Calculated properties

| compound | system | method | remark | result |
|---|---|---|---|---|
| amorphous In-Ga-Zn-O (In:Ga:Zn = 2:1:3) | Zn atom (neighbours O at 1.93, 1.94, 2.11 and 2.17 Å; H at 2.05 Å; nearest metal Zn at 2.87 Å; 2.05 Å from the defect) at interstitial H (charge 0; as H on metal; nearest metals Zn at 1.7 Å, Zn at 1.8 Å, Zn at 2.1 Å, Zn at 3.5 Å and Ga at 3.5 Å) | r²SCAN | a learned potential made the glass; the structure isn't a minimum in HSE06; this form is never the stable one in HSE06 | local s spin magnetization inside the PAW sphere -0.003 electrons; atomic p spin population (PAW sphere) 0.001 electrons; local d spin magnetization in the PAW sphere 0.019 electrons |
| indium-doped wurtzite Al0.83Sc0.17N (12.5% of cation sites) | stress-free, one quasi-random Al34Sc8In6N48 cell, single domain | GGA-PBEsol | the same calculation in r2SCAN+rVV10 missed its lab check | piezoelectric charge coefficient (d33) 11.2 pm/V; piezoelectric charge coefficient (d31) -4.5 pm/V; piezoelectric charge coefficient (d15) -3.8 pm/V; thin-film piezoelectric coefficient d33,f along c, substrate-clamped 7.03 pm/V |
| the gas-phase dissociative electron attachment e⁻ + RuOF → RuF + O⁻ | - | r2SCAN-D4//ωB97X-D3(BJ) | not checked against measurements; a ground state's spin is unsure | thermodynamic threshold energy at 0 K 3.87 eV |
| amorphous In-Ga-Zn-O (In:Ga:Zn = 1:2:1) | defect-free | HSE06 on r2SCAN geometries | such values missed their lab check; a learned potential made the glass | mean absolute ¹⁷O quadrupolar coupling constant C_Q averaged over 4 quenched samples 4.30 MHz; mean absolute C_Q(¹⁷O), min. of 4 quenched samples 4.15 MHz; mean ¹⁷O QCC magnitude (C_Q, highest of 4 quenched configurations) 4.50 MHz; scatter (1σ) of the mean size of the quadrupole coupling C_Q of ¹⁷O (over 4 quenched samples) 0.17 MHz; mean size of the quadrupole coupling C_Q of ⁶⁷Zn (mean over 4 quenched samples) 23.9 MHz; mean size of the quadrupole coupling C_Q of ⁶⁷Zn (lowest of 4 quenched samples) 22.1 MHz |
| InGaZnO4 (amorphous, low density, 5.53 g/cm³) | O atom (bonded to 1 In and 2 Ga; 2.97 Å from the defect) at an O vacancy (charge +2; the missing O was bonded to 1 In and 2 Ga; nearest metals In at 2.3 Å, Ga at 2.5 Å, Zn at 2.9 Å, Ga at 3.1 Å and Ga at 3.5 Å) | r²SCAN | not checked against measurements; a learned potential made the glass; without the cell's charged background, about 0.2 eV higher per unit of positive charge; with the core hole its sign may differ | O 1s binding energy shift in the initial-state approximation, relative to the O mean in the pristine film 0.13 eV; initial-state O 1s core-level binding energy shift relative to the same atom in the defect-free structure 0.06 eV |
| gas-phase dissociation RuCpEt(CO)⁺ → RuCp(CO) + C2H5⁺ | - | ωB97M-V//ωB97X-D3(BJ) | not checked against measurements | ΔE of dissociation at 0 K 3.91 eV |
| the gas-phase dissociative electron attachment e⁻ + AsH2(vinyl) → AsH(vinyl)⁻ + H | - | PBE0-D3(BJ)//ωB97X-D3(BJ) | not checked against measurements | thermodynamic threshold energy at 0 K 1.62 eV |
| reaction Rh(C2H4)2(acac)* → Rh(C2H4)2* + acac* on Rh(211) precovered with 11.2 B per nm² | 1.78 nm² cell, acac: acetylacetonate | r2SCAN+rVV10//rev-vdW-DF2 | the same calculation in rev-vdW-DF2 missed its lab check on clean surfaces' barriers; DFT didn't follow the whole path; the slab's lower magnetic state isn't used | activation energy from the adsorbed reactant 0.64 eV; transition-state energy relative to the gas-phase reactant -2.65 eV |
| elemental silicon (Si) | vacancy paired with a H interstitial defect, net spin 0 μB at charge +1 and 1 μB at charge 0 | DD-r2SCAN | - | donor level (+/0) above E_v 0.17 eV; donor ionization energy (+/0) 0.98 eV |
| a-HfO2 (6.7 OH/nm²) | reaction [C6H6N]* + HfI4 → I* + [C6H6N]HfI3 at a full inhibitor layer of aniline (bound by aniline + OH* → C6H6N* + H2O; 4.2 per nm²), less one molecule per cell,, 1.19 nm² cell | ωB97M-V//r2SCAN+rVV10 | not checked against measurements; one patch of a glass that a learned potential made | reaction energy to the fully separated products, referenced to the separated reactants 0.02 eV |
| pseudomorphic Os overlayer on Au(100) | - | GGA-PBEsol | the same calculation in r2SCAN+rVV10 missed its lab check on wetting | ΔE_f (ML 1) per atom vs. unstrained bulk metal, negative for wetting 2.94 eV; energy cost per atom of growing monolayer 2 from strain-free bulk metal -0.78 eV; energy cost per atom of growing monolayer 3 from strain-free bulk metal 1.04 eV; energy per unit area to cover the bare substrate with one monolayer taken from the bulk metal 5.66 J/m^2; E_b per atom at 1 ML vs. free atoms (positive = bound) 6.52 eV; first-monolayer subsurface energy relative to the surface overlayer, per atom (negative if burial is favoured) -1.06 eV |
| α-cristobalite SiO2(101) with 4.9 Q³ silanols/nm² | C atom (in C7H11HfO2; bonded to 3 C and Hf) of the adsorbed product of the step O-Hf(MeCp)2(OMe)* + H2O → O-Hf(MeCp)(OH)(OMe)* + MeCpH (earlier: Hf(MeCp)2Me(OMe) binds at O-H and loses Me as CH4), coverage 0.61 per nm² | PBEsol ΔSCF on r2SCAN+rVV10 geometries | its lab check passed, but had no case like this; the product may have lower forms | binding energy E_b of the carbon 1s level with respect to the vacuum level of the surface without adsorbates (calibrated to one measured line) 290.73 eV |